{"compound": "zinc-blende GaAs", "space_group": "F-43m", "system": "iron incorporated on the gallium sublattice", "method": "HSE06", "nearest-neighbor Fe-As distance (charge state 0) [angstrom]": 2.44, "iron displacement from the lattice site in the 0 charge state [angstrom]": 0.04, "nearest-neighbor Fe-As distance (charge state -1) [angstrom]": 2.44, "iron displacement from the lattice site in the -1 charge state [angstrom]": 0.05}